Within r²SCAN, trigonal Pd2PtIn3 in P-3m1 (remark: without LO-TO splitting) is found to have a highest-frequency Γ mode without LO–TO splitting of 152 cm^-1.
monoclinic ordered Ga0.75Al0.25As0.25P0.75 in Pm was studied in r²SCAN (remark: without LO-TO splitting), where its highest-frequency Γ mode without LO–TO splitting equals 436 cm^-1.
Within GGA-PBEsol, tetragonal TiHfGe in P4/nmm (remark: without LO-TO splitting) is found to have a highest-frequency Γ mode without LO–TO splitting of 264 cm^-1.
trigonal ordered ZnSe0.5Te0.5 in P3m1 (at 0.5 GPa) was studied in Stillinger-Weber (force field) (remark: without LO-TO splitting), where its highest-frequency Γ mode without LO–TO splitting equals 323 cm^-1.